Computed values

## As2F12Mn [P-1, triclinic], 2D form, 1-layer slab
HSE06 results
EA: 4.8 eV

## MoSeTe [Pnnm, orthorhombic], 2D form, 3 layers thick
LDA results
EA: 4.2 eV

## BiCsRbTl [Imm2, orthorhombic], (0 1 0)-oriented surface, thickness t = 15.7 Å
HISS results
EA: 2.0 eV

## Pb5SSe3Te [I4mm, tetragonal], (1 0 0)-oriented surface, thickness t = 8.7 Å
PBEsol results
EA: 3.8 eV

## MgAg2TeSe4 [Imma], (110) surface, 5.6 Å film
r2SCAN results
EA: 4.5 eV

## BGaNP [P3m1, trigonal], (11-20)-oriented surface, thickness t = 9.5 Å
r2SCAN results
EA: 3.8 eV

## As2O6Sr [P63/mcm, hexagonal], (10-11)-oriented surface, thickness t = 3.9 Å
r2SCAN results
EA: 3.9 eV

## Mg2MnS6Sc2 [C2/m, monoclinic], (1 1 0)-oriented surface, thickness t = 15.7 Å
PBEsol results
EA: 4.3 eV

## SeSn, (110)-oriented film, with a thickness of about 8 Å
LAK results
EA: 3.6 eV

## Br2ORb4 [I4/mmm, tetragonal], (1 0 0)-oriented surface, thickness t = 8.1 Å
LDA results
EA: 1.5 eV

## O5SeU [P21/m, monoclinic], 2D form, 1-layer slab
HISS results
EA: 3.5 eV

## CuLi5O4 [P-1, triclinic], (1 0 0)-oriented surface, thickness t = 9.9 Å
r2SCAN results
EA: 3.1 eV

## SeSr6Te5 [C2/m, monoclinic], (0 1 0)-oriented surface, thickness t = 6.9 Å
PBEsol results
EA: 2.9 eV

## CdMg2Se5Zn2 [I-4m2, tetragonal], (1 0 0)-oriented surface, thickness t = 4.1 Å
r2SCAN-L results
EA: 3.4 eV

## CdHgSeTe [R3m, rhombohedral], (11-20)-oriented surface, thickness t = 4.5 Å
r2SCAN results
EA: 3.8 eV

## Br2SeSr2, 2D form
PBEsol results
EA: 3.3 eV